According to r2SCAN+rVV10, a surface Zr atom (bonded to 6 O, and to O of the adsorbate; 1.4 Å below the adsorbate-free surface's top heavy atom; one of 3 alike) beside intact adsorbed W(CO)6 on clean monoclinic ZrO2(-111) slab (adsorbed at an areal density of 0.75/nm²) has a min. Zr-O bond distance of 2.07 angstrom, a Zr-O bond length (max) of 2.16 angstrom and a zirconium–oxygen bond distance to the adsorbate of 2.46 angstrom.